Calculated properties

r2SCAN gives BaAgIn3 (No. 63) an electric field gradient V_zz at Ba of 4.18 ×10²¹ V/m², an asymmetry parameter of the electric field gradient at Ba of 0.06, an unsigned quadrupole coupling constant (QCC) of Ba of 23.8 MHz, a highest zero-field quadrupole resonance frequency of the Ba nuclei of 11.9 MHz, an electric field gradient V_zz at Ag of -2.91 ×10²¹ V/m² and an asymmetry parameter of the electric field gradient at Ag of 0.77.